First-principles data

With r²SCAN, we obtain for Au2PtIn (I4/mmm) an ab-plane ρ × λ of 9.661 10⁻¹⁶ Ω m². Calculations on GeHfO3 (R3m) with r²SCAN yield a mass density of 7.138 g/cm³, an average distance from each atom to its closest neighbor of 1.983 angstrom, a unit-cell edge length a of 5.762 angstrom, a unit-cell edge length c of 7.259 angstrom and an average nearest-neighbor distance at the 3-coordinate Ge site of 1.977 angstrom. Calculations on BaSr2Tl3S3Cl3 (Cm) ((001) biaxial strain, ε = -1%) with HSE06 yield a calculated smallest direct gap of 3.526 eV. Calculations on TiSi2-type RuAl2 (ε = +1.5% along [010], all other strain components zero) with MACE-MPA-0 (machine-learned potential) yield a lowest Γ-point phonon frequency excluding acoustic modes (imaginary reported as negative) of 123.0 1/cm. With PET-OMAD-S+D3(BJ) (machine-learned potential), we obtain for ScIn2N3 (Cmc21) an isotropic shear modulus μ (Hill approximation) of 46.52 GPa, a Young's modulus (Voigt–Reuss–Hill average) of 125.9 GPa, a polycrystalline Poisson's ratio ν (Hill average) of 0.353, a polycrystalline longitudinal sound velocity of 5.865 km/s, a S-wave velocity of the polycrystalline material of 2.795 km/s and a ΘD (elastic) of 382.0 K. With HSE06, we obtain for AlGa3N3P (Cm) a calculated bandgap of 0.51 eV. Calculations on PbTl2Se2O8 (R-3m) with LDA yield a volume of 15.3 Å³/atom. Calculations on Mo2Ta2C3 (C2/m) with PET-OMat-S (machine-learned potential) (remark: without LO-TO splitting) yield an ω_max(Γ) of 700 1/cm. Calculations on MgTaPt2 (P4/mmm) with HSEsol yield a volume of 15.4 Å³/atom. With PBEsol+SOC, we obtain for Cd5NiO6 (C2/m) a N(E) within ~0.4 eV of EF of 0.401 states/eV per atom, a max. atomic spin moment ms of 1.504 Bohr magnetons and a largest magnitude of the atomic orbital moment μL of 0.157 Bohr magnetons. Calculations on Ag2AlBTe2Se2 (C2) with r²SCAN yield a volume of 24.6 Å³/atom. With LDA, we obtain for BaTa2S6 (P-31m) (remark: doubtful) an average electronic part of the relative permittivity of 9.726 and a n_avg (long-wavelength limit, mean over directions) of 3.119. Calculations on Y2Al (I4/mcm) with r2SCAN+rVV10+SOC yield a calculated bandgap of 0.00 eV. Calculations on Mg2TeH2 (I4/mmm) with r²SCAN yield a N(E) within ~0.2 eV of EF of 0.116 states/eV per atom. Calculations on BaOBr (C2/m) with HSE06+BSE yield a binding energy of the lowest Q = 0 exciton of 2.347 eV. With r²SCAN, we obtain for CaMg6Sc (P-6m2) an intrinsic resistivity at 300 K of 17.6 micro-ohm cm. With MACE-MPA-0+D3(BJ) (machine-learned potential), we obtain for Cs2NaIrO6 (Fm-3m) an isotropic shear modulus μ (Hill approximation) of 8.93 GPa, a Young's modulus (Voigt–Reuss–Hill average) of 24.94 GPa, an elastic modulus C11 of 46.32 GPa, an elastic modulus C12 of 36.75 GPa, an elastic modulus C44 of 13.56 GPa and a polycrystalline Poisson's ratio ν (Hill average) of 0.396. Calculations on W2Co6AlCu3 (I4mm) with r²SCAN (remark: doubtful: the cells may be in different spin or electronic states, so their differences needn't come from the stated change) yield an enthalpy of mixing ΔH_mix from the P4/mmm end members WCo3Al2 and WCo3Cu2 of 17.43 meV atom⁻¹. With PBEsol, we obtain for MgYCu2Si2 (P-3m1) an ab-plane ρ × λ of 15.32 10⁻¹⁶ Ω m², a ρλ along the c-axis of 11.69 10⁻¹⁶ Ω m², a polycrystalline Poisson's ratio ν (Hill average) of 0.229, a polycrystalline longitudinal sound velocity of 6.141 km/s, a S-wave velocity of the polycrystalline material of 3.641 km/s and a ΘD (elastic) of 475.9 K. Calculations on Pd5Pb (C2/m) with HISS (remark: without LO-TO splitting) yield an ω_max(Γ) of 203 1/cm. With r²SCAN, we obtain for Cu2SnS2Se (Imm2) a volume of 21.0 Å³/atom. Calculations on chalcopyrite MgSiAs2 ((001) biaxial strain, ε = -1.5%) with r2SCAN+D3(BJ) yield a strain energy per atom of 2.547 meV atom⁻¹ and a mean in-plane stress σ∥ (positive = tensile) of -1.191 GPa. With PET-OMat-S (machine-learned potential), we obtain for BaSrAu2Ga2Sn4 (Amm2) an isotropic shear modulus μ (Hill approximation) of 17.78 GPa, a Young's modulus (Voigt–Reuss–Hill average) of 47.78 GPa, a polycrystalline Poisson's ratio ν (Hill average) of 0.344, a polycrystalline longitudinal sound velocity of 3.113 km/s, a S-wave velocity of the polycrystalline material of 1.518 km/s and a ΘD (elastic) of 170.2 K. Calculations on SrCaMgS3 (C2/c) with CAM-B3LYP yield a lowest Γ-point phonon frequency excluding acoustic modes (imaginary reported as negative) of -121.6 1/cm.